Simulation summary

With DFT-PBEsol, we obtain for the (010) surface of In<sub>4</sub>GaP<sub>4</sub>Sb (Imm2) (8.4 Å film) an ionization potential of 4.61 eV.
Calculations on a two-dimensional crystal of Ge<sub>6</sub>SnTe<sub>8</sub> (R-3) (2 layers) with r2SCAN+rVV10 yield an ionization potential of 5.19 eV.
With DFT-PBEsol, we obtain for the (0001) surface of SrAg<sub>2</sub>S<sub>2</sub> (P-3m1) (6.9 Å film) an ionization potential of 4.49 eV.
Calculations on the (010) surface of SnGe<sub>5</sub> (P2<sub>1</sub>/m) (8.2 Å film, hydrogen-capped) with DFT-r2SCAN yield an ionization potential of 4.56 eV.
With BEEF-vdW, we obtain for the (100) surface of MgZnO<sub>2</sub> (Pna2<sub>1</sub>) (11.3 Å film) an ionization potential of 5.80 eV.
With DFT (LDA), we obtain for the (100) surface of Cd<sub>5</sub>S<sub>4</sub>Se (I-4) (13.9 Å film) an ionization potential of 5.79 eV.
With DFT-r2SCAN, we obtain for the (11-20) surface of NaBeP (P-6m2) (20.1 Å film) an ionization potential of 4.12 eV.
Calculations on the (11-20) surface of BaOsF<sub>6</sub> (R-3m) (7.5 Å film) with DFT-r2SCAN yield an ionization potential of 5.60 eV.
With DFT-HSE06, we obtain for the (110) surface of Sc<sub>2</sub>CrF<sub>8</sub> (C2/m) (15.3 Å film) an ionization potential of 7.29 eV.
With r2SCAN+rVV10, we obtain for the (100) surface of Rb<sub>2</sub>PdH<sub>4</sub> (I4/mmm) (9.0 Å film) an ionization potential of 4.73 eV.
Calculations on a neutral P-on-Ag antisite defect (PAg) in a sheet of Ag<sub>2</sub>CdP<sub>2</sub>S<sub>6</sub> (33-atom cell) with HISS (remark: doubtful) yield an ionization potential of 6.20 eV.
Calculations on the (110) surface of RbAuC<sub>2</sub> (P4/mmm) (6.3 Å film) with mBEEF yield an ionization potential of 5.10 eV.
With rVV10, we obtain for a two-dimensional crystal of Sn<sub>3</sub>Ge<sub>2</sub>S<sub>2</sub>Se<sub>8</sub> (Cm) (1 layer) (remark: doubtful) an ionization potential of 6.03 eV.
Calculations on the (010) surface of Cu<sub>2</sub>O<sub>3</sub> (Fdd2) (5.9 Å film) with DFT-PBEsol yield an ionization potential of 6.73 eV.
With HISS+SOC, we obtain for a two-dimensional crystal of AuTlBr<sub>4</sub> (C2/m) (3 layers) an ionization potential of 7.56 eV.
With r2SCAN+D3(BJ), we obtain for the (10-11) surface of MgZn<sub>2</sub>N<sub>2</sub> (P-3m1) (5.1 Å film) an ionization potential of 3.72 eV.
Calculations on a two-dimensional crystal of AlPSiS with HSE12s (remark: doubtful) yield an ionization potential of 6.84 eV.
With DFT-HSE06, we obtain for the (11-20) surface of In<sub>3</sub>AlAs<sub>4</sub> (P3m1) (10.5 Å film) an ionization potential of 5.47 eV.
Calculations on a (100) film of Pb2SnS3 (about 8 Å thick ({110} on the underlying cubic axes), with Zn for the outermost Pb) with DFT-HSE06 yield an ionization potential of 5.29 eV.
With DFT-HSE06, we obtain for the (111) facet of thallous chloroplatinate (Tl₂PtCl₆) (Fm-3m) (film thickness 16.8 Å) an ionization potential of 7.64 eV.
With DFT-HSE06, we obtain for the (10-10) surface of Pb<sub>2</sub>Sn<sub>2</sub>S<sub>3</sub>Se (R-3m) (3.6 Å film) an ionization potential of 4.66 eV.
Calculations on a two-dimensional crystal of TeAsCl (P3m1) (2 layers) with LDA+SOC (remark: doubtful) yield an ionization potential of 4.15 eV.
Calculations on the (001) surface of lisiguangite (CuPtBiS<sub>3</sub>) (12.5 Å film) with DFT-PBEsol yield an ionization potential of 5.07 eV.
Calculations on the (010) surface of Rb<sub>2</sub>PdO<sub>2</sub> (Immm) (6.1 Å film) with HSE12s yield an ionization potential of 1.95 eV.